Calculated properties

Q: What does r2SCAN+U+rVV10 shifted to the HSE06 gap give for RbSrMnCl5 in C2/c?
A: The onset of direct absorption at 1 per μm is 5.80 eV, the theoretical onset above band gap is 0.22 eV, the onset of direct absorption at 10 per μm is 6.76 eV, the direct absorption at 589 nm is 0.00 per μm and the efficiency of an ideal solar cell 0.5 μm thick by direct absorption is 0.0 %.

Task: estimate the r2SCAN+rVV10 result for NaZr₂AsTe₂ in R3̄m.
Answer: permittivity at 633 nm (ε1) 10 and permittivity at 633 nm (ε2) 8.6